1. magnesium mercury titanium oxide Mg$_8$Hg$_4$Ti$_8$O$_{11}$ (R$\bar{3}$m, no. 166): r2SCAN density ρ 6.73 g/cm3, E$_{compound}$ − E$_{competing}$ phases 48 meV atom⁻¹, cohesive energy E$_c$ 4.80 eV per atom, N(E$_F$) 0.24 per eV per atom
2. LiTa5O13 (Pmc21), no spin: r2SCAN density ρ 8.48 g/cm3, cohesive energy E$_c$ 7.16 eV per atom